{"compound": "reaction Ru(dmbd)(CO)2* → Ru(dmbd)(CO)* + CO* on Ru(0001)", "system": "dmbd: 2,3-dimethylbutadiene", "method": "optB88-vdW//rev-vdW-DF2", "remark": "the same calculation in rev-vdW-DF2 missed its lab check", "reaction barrier measured from the adsorbed reactant [eV]": 0.29}